First-principles data

Q: What does PET-MAD-S 1.6 (machine-learned potential) give for tetragonal RbNaMg2F6 (P4/mmm, No. 123)?
A: The bulk modulus is 79 GPa.

Task: estimate the MACE-MPA-0 (machine-learned potential) result for monoclinic LiCo2AlO4 (C2/m, No. 12).
Answer: bulk modulus 154 GPa

Task: estimate the PET-OMat-S (machine-learned potential) result for CdAl11 (Amm2).
Answer: bulk modulus 70 GPa

Task: estimate the r2SCAN result for orthorhombic InGaNAs (I212121, No. 24).
Answer: bulk modulus 96 GPa

Task: estimate the LDA result for rock-salt ZrN (Fm-3m).
Answer: bulk modulus 284 GPa
In the lab, ZrN (Fm-3m) shows a bulk modulus of 249 GPa (cubic rocksalt).

Q: What does PBE give for tetragonal Be12Co (I4/mmm, No. 139)?
A: The bulk modulus is 129 GPa.

Q: What does MACE-MPA-0 (machine-learned potential) give for orthorhombic Ge2ZrNbO6 (Amm2, No. 38)?
A: The bulk modulus is 80 GPa.

Task: estimate the PBE result for tetragonal GaAlSeO6 (P-421m, No. 113).
Answer: bulk modulus 188 GPa

Task: estimate the PET-OMAD-S (machine-learned potential) result for rhombohedral Sc4In3N7 (R-3m, No. 166) (ordering with R-3m symmetry, 43% of pairs unlike).
Answer: bulk modulus 187 GPa

Q: What does GFN1-xTB (tight binding) give for trigonal NbWMo2S8 (P3m1, No. 156)?
A: The bulk modulus is 56 GPa.

Q: What does SevenNet-0 (machine-learned potential) give for monoclinic SnSi3C2Ge2 (Pm, No. 6)?
A: The bulk modulus is 97 GPa.

Q: What does LDA give for trigonal GeSSe (P3m1, No. 156)?
A: The bulk modulus is 44 GPa.

Task: estimate the MACE-MPA-0 (machine-learned potential) result for cubic Ba2CrReO6 (Fm-3m, No. 225).
Answer: bulk modulus 116 GPa

Task: estimate the GFN1-xTB (tight binding) result for monoclinic Ga3InAs3Sb (Cm, No. 8).
Answer: bulk modulus 59 GPa

Q: What does LDA give for trigonal In2SSe2 (P-3m1, No. 164)?
A: The bulk modulus is 37 GPa.

Task: estimate the PET-MAD-S 1.6+D3(BJ) (machine-learned potential) result for monoclinic Al3PAsSb (Cm, No. 8).
Answer: bulk modulus 66 GPa

Q: What does SevenNet-l3i5 (machine-learned potential) give for triclinic Li2BiAsF12 (P-1, No. 2)?
A: The bulk modulus is 16 GPa.

Q: What does PBE+D4 give for Zn2SSe (P-4m2)?
A: The bulk modulus is 70 GPa.

Q: What does SevenNet-0 (machine-learned potential) give for CoCu (R-3m)?
A: The bulk modulus is 152 GPa.

Task: estimate the PBE result for cubic gallium phosphide (GaP) (F-43m, No. 216) (in the InP lattice).
Answer: bulk modulus 18 GPa
Experiment gives unstrained GaP (zincblende, F-43m) a bulk modulus of 88.7 GPa.

Task: estimate the rigid-ion Morse (force field) result for rhombohedral CrFeO3 (R32, No. 155).
Answer: bulk modulus 233 GPa

Q: What does r2SCAN give for body-centered cubic niobium?
A: The bulk modulus is 173 GPa.
Experiment gives it a bulk modulus of 170.3 GPa (bcc).

Q: What does PBE give for SnPb (Fm-3m) (on the lattice of SnSb)?
A: The bulk modulus is 53 GPa.

Q: What does CHGNet 0.3.0 (machine-learned potential) give for orthorhombic MnCoF4 (Cmmm, No. 65)?
A: The bulk modulus is 75 GPa.

Task: estimate the SevenNet-0 (machine-learned potential) result for cubic molybdenum (Mo) (Im-3m, No. 229).
Answer: bulk modulus 252 GPa
Experiment gives it a bulk modulus of 273 GPa (bcc).

Q: What does PET-OMat-S (machine-learned potential) give for tetragonal lead iron tantalate (Pb2FeTaO6) (P4/mmm, No. 123)?
A: The bulk modulus is 160 GPa.

Task: estimate the RPBE result for cubic HfNbCl6 (Fm-3m, No. 225).
Answer: bulk modulus 52 GPa

Q: What does LDA give for diamond-cubic Ge (Fd-3m)?
A: The bulk modulus is 73 GPa.
Measurements on it find a bulk modulus of 77 GPa (diamond structure, single crystal).

Task: estimate the CHGNet 0.3.0 (machine-learned potential) result for rhombohedral alumina (Al2O3) (R3m, No. 160).
Answer: bulk modulus 209 GPa
When Al2O3 (corundum, R-3c) is measured, the bulk modulus is 254 GPa (polycrystal, 298 K).

Q: What does PBEsol give for Zr4C3N (Pm-3m)?
A: The bulk modulus is 245 GPa.

Task: estimate the PBEsol result for trigonal Al2NP (P3m1, No. 156).
Answer: bulk modulus 117 GPa

Q: What does EAM (force field) give for cubic TiMoCo4 (F-43m, No. 216)?
A: The bulk modulus is 166 GPa.